DFT results

phonons at Γ and the response to a field (r2SCAN) run on BaCaSn [Pnma] finished: static permittivity, as AMSET was given it = 26.0, polar phonon's effective energy = 15 meV
phonons at Γ and the response to a field (r2SCAN+rVV10) run on rhombohedral ZnGaPS [R3m, rhombohedral], temperature: 600, bands: hse06, carriers: electrons, doping: 19 finished: static permittivity, as AMSET was given it = 9.9, polar phonon's effective energy = 44 meV